Crystal & Space group & System & Theory & Result & experiment \\
\hline
Rb$_2$TaBr$_6$ & Fm$\bar{3}$m, cubic & - & r²SCAN+rVV10 & ρ 4.80 g cm⁻³; formation energy ΔE$_{cp}$ relative to the most competing phases -17 meV/atom; atomization energy per atom 3.61 eV atom⁻¹ & - \\
VNi$_2$Be & P4/mmm, tetragonal & - & r2SCAN & ρ 7.28 g cm⁻³; atomization energy per atom 4.78 eV atom⁻¹; DOS at the Fermi level 0.575 per eV per atom & - \\
SbO(PO$_4$) & C2/c, monoclinic & - & PBE & ρ 4.26 g cm⁻³; formation energy ΔE$_{cp}$ relative to the most competing phases -74 meV/atom; atomization energy per atom 4.83 eV atom⁻¹ & - \\
RbRu$_2$P$_2$ & I4/mmm, tetragonal & - & r²SCAN+rVV10 & ρ 5.54 g cm⁻³; atomization energy per atom 4.97 eV atom⁻¹; DOS at the Fermi level 0.45 per eV per atom & - \\
B1 CsH & - & - & PBE & ρ 3.34 g cm⁻³; atomization energy per atom 1.65 eV atom⁻¹ & density 3.42 g/cm³ (cubic, 298 K), cohesive energy 82 kcal/mol (atomization energy per formula unit) \\
AlSbO$_4$ & Cmmm, orthorhombic & - & r2SCAN & ρ 5.77 g cm⁻³; formation energy ΔE$_{cp}$ relative to the most competing phases 7 meV/atom; atomization energy per atom 5.22 eV atom⁻¹ & - \\
KNiIO$_6$ & P$\bar{6}$c2, hexagonal & spin-restricted & PBE & ρ 3.93 g cm⁻³; atomization energy per atom 3.59 eV atom⁻¹ & - \\
ScMnSi & Pnma, orthorhombic & - & r2SCAN & ρ 4.29 g cm⁻³; formation energy ΔE$_{cp}$ relative to the most competing phases -35 meV/atom; atomization energy per atom 4.65 eV atom⁻¹; DOS at the Fermi level 0.70 per eV per atom & ScMnSi (Fe2P type, P-62m): density 4.44 g/cm³ (X-ray density, X-ray diffraction) \\
RaBaTe$_4$ & I422, tetragonal & - & r²SCAN+rVV10 & ρ 6.05 g cm⁻³; formation energy ΔE$_{cp}$ relative to the most competing phases 15 meV/atom; atomization energy per atom 3.71 eV atom⁻¹ & - \\
La3NiO6 & C2/m & - & r²SCAN+U & ρ 5.88 g cm⁻³; formation energy ΔE$_{cp}$ relative to the most competing phases 133 meV/atom & - \\
Ce2Rh3Ge5 & Ibam & - & r2SCAN & ρ 8.59 g cm⁻³; formation energy ΔE$_{cp}$ relative to the most competing phases -20 meV/atom; atomization energy per atom 5.23 eV atom⁻¹; DOS at the Fermi level 0.72 per eV per atom & - \\
TlAl(CO3)2 & R-3 & - & r2SCAN & ρ 4.81 g cm⁻³; atomization energy per atom 5.65 eV atom⁻¹ & - \\
LaZrSn & I4/mmm, tetragonal & - & PBE & ρ 6.67 g cm⁻³; formation energy ΔE$_{cp}$ relative to the most competing phases 18 meV/atom; atomization energy per atom 5.09 eV atom⁻¹; DOS at the Fermi level 1.10 per eV per atom & - \\
TmMg3 & Pm-3m & - & r2SCAN & ρ 4.09 g cm⁻³; formation energy ΔE$_{cp}$ relative to the most competing phases 23 meV/atom; DOS at the Fermi level 0.76 per eV per atom & - \\
NaYS$_2$ & R$\bar{3}$m, rhombohedral & - & r2SCAN & ρ 3.23 g cm⁻³; formation energy ΔE$_{cp}$ relative to the most competing phases -163 meV/atom; atomization energy per atom 4.92 eV atom⁻¹ & - \\
KIO$_3$ & R3m, rhombohedral & - & r2SCAN & ρ 2.48 g cm⁻³; atomization energy per atom 3.00 eV atom⁻¹ & KIO3 (P1): density 3.89 g/cm³ (298 K) \\
powellite (CaMoO$_4$) & - & - & r2SCAN & ρ 4.27 g cm⁻³; formation energy ΔE$_{cp}$ relative to the most competing phases -186 meV/atom; atomization energy per atom 5.93 eV atom⁻¹ & density 4.35 g/cm³ (tetragonal, 298 K) \\
SrCoI$_4$ & I4$_1$/a, tetragonal & - & r²SCAN+U+rVV10 & ρ 4.83 g cm⁻³; formation energy ΔE$_{cp}$ relative to the most competing phases 35 meV/atom & - \\
BaPbV2O6 & Pmm2 & - & r²SCAN+U & ρ 6.75 g cm⁻³ & - \\
BaI$_2$ & Pnma, orthorhombic & - & PBE & ρ 3.64 g cm⁻³; formation energy ΔE$_{cp}$ relative to the most competing phases 28 meV/atom; atomization energy per atom 3.30 eV atom⁻¹ & BaI2 (orthorhombic, Pnma): density 5.15 g/cm³ (298 K) \\
Ti$_2$Mn$_2$SiC$_3$ & P6$_3$/mmc, hexagonal & - & r2SCAN & ρ 5.40 g cm⁻³; atomization energy per atom 5.95 eV atom⁻¹; DOS at the Fermi level 0.307 per eV per atom & - \\
NH2Cl3 & P21/m & - & r²SCAN+D4 & ρ 1.93 g cm⁻³; formation energy ΔE$_{cp}$ relative to the most competing phases 257 meV/atom & - \\
CsFeO$_2$ & I$\bar{4}$2d, tetragonal & - & r2SCAN & ρ 4.99 g cm⁻³; formation energy ΔE$_{cp}$ relative to the most competing phases -126 meV/atom; atomization energy per atom 4.54 eV atom⁻¹ & - \\
K2YScSe4 & R-3m & - & r²SCAN+rVV10 & ρ 4.04 g cm⁻³; formation energy ΔE$_{cp}$ relative to the most competing phases 10 meV/atom; atomization energy per atom 4.62 eV atom⁻¹ & - \\
GaAl3 & R-3m & - & r2SCAN & ρ 3.86 g cm⁻³; formation energy ΔE$_{cp}$ relative to the most competing phases 47 meV/atom; atomization energy per atom 3.36 eV atom⁻¹; DOS at the Fermi level 0.39 per eV per atom & - \\
Rh$_3$PtAl$_4$ & I4/mmm, tetragonal & - & r2SCAN & ρ 9.39 g cm⁻³; formation energy ΔE$_{cp}$ relative to the most competing phases 40 meV/atom; atomization energy per atom 5.66 eV atom⁻¹; DOS at the Fermi level 0.26 per eV per atom & - \\
CsAuHg & Pnma, orthorhombic & - & r2SCAN & ρ 8.95 g cm⁻³; formation energy ΔE$_{cp}$ relative to the most competing phases -7 meV/atom; atomization energy per atom 1.84 eV atom⁻¹; DOS at the Fermi level 0.22 per eV per atom & - \\
CrPu$_2$VO$_6$ & P2$_1$/c, monoclinic & - & r2SCAN & ρ 9.89 g cm⁻³; formation energy ΔE$_{cp}$ relative to the most competing phases -4 meV/atom; atomization energy per atom 6.22 eV atom⁻¹ & - \\
AgNi(SeO$_3$)$_2$ & P2$_1$/c, monoclinic & - & r2SCAN & ρ 5.69 g cm⁻³; formation energy ΔE$_{cp}$ relative to the most competing phases 15 meV/atom; atomization energy per atom 3.74 eV atom⁻¹ & - \\
W$_2$ReCo & P4$_2$/mmc, tetragonal & - & r2SCAN & ρ 17.71 g cm⁻³; atomization energy per atom 6.90 eV atom⁻¹; DOS at the Fermi level 0.886 per eV per atom & - \\
LiPt & R$\bar{3}$m, rhombohedral & - & r2SCAN & ρ 12.33 g cm⁻³; formation energy ΔE$_{cp}$ relative to the most competing phases -68 meV/atom; atomization energy per atom 4.27 eV atom⁻¹; DOS at the Fermi level 0.28 per eV per atom & - \\
LiNdS$_2$ & P4/mmm, tetragonal & - & r2SCAN & ρ 3.97 g cm⁻³; formation energy ΔE$_{cp}$ relative to the most competing phases 82 meV/atom & - \\